First-principles data

Within r2SCAN+rVV10, WCl5 adsorbed on amorphous HfO2 with 6.7 F per nm² (coverage 0.84 per nm², intact) (remark: not checked against measurements; one small patch, and a learned potential made the glass; the surface is metastable, as it has a lower form; a bond of the surface opens) is found to have an adsorption energy (negative if bound) of -2.17 eV. the gas-phase dissociative ionization e⁻ + triaz → CH3CHNNNCH(CH3)2⁺ + CH3 + 2 e⁻ (parent molecule: the neutral radical of the 1,3-diisopropyltriazenido ligand) was studied in CCSD(T)//ωB97X-D3(BJ) (remark: not checked against measurements), where its thermochemical threshold at 0 K equals 9.31 eV. The etch step (*O)3SiF + HF(g) + NH3(g) → (*O)2SiF2 + *OH + NH3(g) (HF breaking the Si-O back bond, with NH3 as the proton's relay) on amorphous SiO2 surface with an OH density of 4.1 nm⁻² (bonded neighbors of one Si in the initial state: F (1.59 Å), O (1.60 Å), O (1.63 Å), O (1.63 Å), lateral cell area 1.45 nm²) was studied in HSE06-D3(BJ)//r2SCAN+rVV10 (remark: not checked against measurements; a better way to the gas may need less; one patch of a glass that a learned potential made; one site of one small amorphous model; the reference surface relaxed to a lower form; the surface is metastable, as it has a lower form), where its energy change on desorption of the gaseous product equals 0.75 eV. the fourth intermediate in the aqueous cleavage of the Si-N bond of Si(NH2)2-NH in the ring Si(NH2)2NH(SiH2NH)3 (a cluster model of silicon nitride) by water (helped by H3PO4) (3 further explicit waters, etchant at 1 mol/L, associative path; at this point: adduct) was studied in ωB97M-V/SMD//B3LYP-D4, where its Wiberg bond order (WBO) of the silicon–nitrogen bond to the leaving group equals 0.62, its IAO atomic charge at the Si centre equals 1.69 e and its leaving N atom charge (IAO) equals -1.15 e. the B impurity in the bcc-W Σ3(110) twist GB (Γ = 1/0.85 atoms/nm²) was studied in RPBE (remark: only its sign in r2SCAN was checked against measurements), where its Rice-Wang change in work of separation per solute atom, solute at its most stable site on either fracture surface (negative if embrittling) equals -0.77 eV. The ligand transfer F* + SiCl2(CH3)2 → Cl* + SiFCl(CH3)2, which hands Cl to a top Si atom (originally bonded to 3 N and 1 F) on (0001) surface of β-Si3N4 covered with 6.0 F/nm² and 6.0 NH/nm² (1.50 nm² supercell) was studied in rev-vdW-DF2//r2SCAN+rVV10 (remark: r2SCAN+rVV10 missed its lab check on barriers), where its activation barrier relative to the adsorbed state equals 2.13 eV, its transition-state energy vs. reactants at infinite separation equals 1.77 eV, its reverse activation barrier relative to the adsorbed products equals 2.05 eV and its effective barrier including desorption, defined as the largest rise from any state to a later state equals 2.13 eV. interstitial H in amorphous InGaZnO4 of low density (5.24 g/cm³) (168-atom sample no. 3, Fermi level at the conduction band minimum, against ½H2) was studied in HISS (remark: a learned potential made the glass; the activation energy is too high, to judge by measurements), where its formation plus migration energy for long-range diffusion, from the lowest-energy site, charge state +1 equals 0.44 eV. Within DFT (LDA), polar orthorhombic (Pca21) ZrO2 with Se on 3.12% of the anion sites (stress-free, Zr32O62Se2 cell, uniform polarization reversal through the tetragonal structure) (remark: not checked against measurements; the tetragonal structure is no minimum here, so the path may pass by others) is found to have an energy difference between the reversed and initial states at fixed dopant positions of 0.0 meV per formula unit and a ferroelectric polarization P_s along c, half of the total reversal 2P_s of 64.9 μC/cm2. S on N's site next to interstitial N in wurtzite AlN [P63mc] (in its lowest form at each charge) was studied in DD-r2SCAN (remark: not checked against measurements), where its P_min (q = 0), lowest principal value of the elastic dipole tensor P_ij (P > 0 for expansion) equals 21.9 eV, its P_2 (q = 0), elastic dipole tensor eigenvalue with P_1 ≤ P_2 ≤ P_3 (positive for expansion) equals 22.6 eV and its largest principal value of the elastic dipole tensor in charge state 0 (positive for lattice expansion) equals 33.1 eV. Within ωB97M-V/SMD//B3LYP-D4, the aqueous cleavage of the Si-O bond of Si(OSiH3)2(O⁻)-OSiH3 (a cluster model of SiO2 in an alkali) by water (helped by H3PO4) (3 additional explicit water molecules, 1 M etchant, associative mechanism) (remark: this method missed its lab check) is found to have a Gibbs free energy of association of the separated reactants into the reactant complex at 25 °C of -50.4 kJ mol⁻¹, a Gibbs free energy of the first intermediate (adduct) relative to the separated reactants at 25 °C of 1.4 kJ mol⁻¹, a Gibbs free energy of the second transition state (H transfer) relative to the separated reactants at 25 °C of 3.9 kJ mol⁻¹, a free energy of intermediate 2 (an adduct) with respect to the isolated reactants at 25 °C of -3.1 kJ mol⁻¹, a relative Gibbs energy of intermediate 3 (adduct, 25 °C, separated reactants = 0) of 0.5 kJ mol⁻¹ and a Gibbs free energy change at 25 °C on going from the separated reactants to transition state 4 (breaking of the Si-O bond) of 3.3 kJ mol⁻¹. Within HSE06 + one-dimensional multiphonon theory, H in an interstitial position neighboring the O self-interstitial in beta-Ga2O3 [C2/m] (N↑ − N↓ equivalent to 1 μB at q = +2 and 0 μB at q = +1) (remark: the pair isn't bound at some charges; other routes probably dominate; such values missed their lab check badly, and real capture can be far faster) is found to have a direct multiphonon electron capture cross-section at room temperature, charge state +2 of 2.4e-19 cm², a direct multiphonon electron capture cross-section at 150 K, charge state +2 of 2.1e-20 cm², a direct multiphonon electron capture cross-section at 450 K, charge state +2 of 1.5e-18 cm², a direct multiphonon electron capture coefficient at room temperature for the defect in charge state +2 of 5.3e-12 cm³/s and an activation energy of the electron capture cross-section near 300 K, charge state +2 of 0.12 eV. Within DD-PBE0, H at an interstitial site in amorphous In-Sn oxide (In:Sn = 9:1 at. ratio) (structure 1, 153 atoms per cell) (remark: a learned potential made the glass; not checked against measurements) is found to have a (+1/-1) CTL below the CBM (minimum-energy site for each charge, hydridic H only at -1) of -1.37 eV and a thermodynamic (+1/-1) level measured downwards from the conduction band minimum, with the site optimized separately for each charge state of -0.96 eV. Within DFT (r2SCAN), an In atom (bonded to 5 O; 3.57 Å from the defect) at an O vacancy (charge +2; the missing O was bonded to 4 Zn; nearest metals Zn at 1.9 Å, Zn at 2.2 Å, Zn at 2.4 Å, Zn at 2.7 Å and Zn at 2.9 Å) in amorphous In-Ga-Zn oxide (In:Ga:Zn = 1:1:2) (remark: not checked against measurements; a learned potential made the glass; without the cell's charged background, about 0.2 eV higher per unit of positive charge; with the core hole its sign may differ) is found to have an initial-state ΔBE(In 1s) vs. the In mean in the defect-free film of 0.31 eV and an In 1s binding energy shift in the initial-state approximation, relative to the same atom without the defect of 0.02 eV. Within rev-vdW-DF2, the reaction RuCp2* → Ru(cyclo[CCHCHCHCH])(Cp)* + H* on Al-terminated RuAl(100) precovered with 14.9 Al per nm² (supercell area of 1.61 nm²) (remark: this method missed its lab check on clean surfaces' barriers; the layer is metastable; DFT didn't follow the whole path) is found to have a transition-state energy relative to the gas-phase reactant of 0.34 eV. Within binary-encounter-Bethe (BEB) theory on G0W0 levels//ωB97X-D3(BJ), gaseous c-Si5H10 (name: cyclopentasilane) (remark: not checked against measurements) is found to have an electron ionization (EI) cross-section peak energy of 55 eV. Within r2SCAN+rVV10, the band of the bend of SH bonded to three Mo (the lower in wavenumber of 2 such; one mode per cell) at the reacting site after the step H2S → SH* + H* (H2S dissociates at a bond to H) on O/Mo(110) (2×1), 0.5 ML in threefold hollow sites (1.1 nm² surface cell) (remark: not checked against measurements; the product may have lower forms) is found to have an IR intensity per cell with the field normal to the surface of 0.0 km/mol.